RuIrSb₂ (ruthenium iridium antimonide) [P2₁/c, No. 14] / DFT-r2SCAN / E_form -0.22 eV atom⁻¹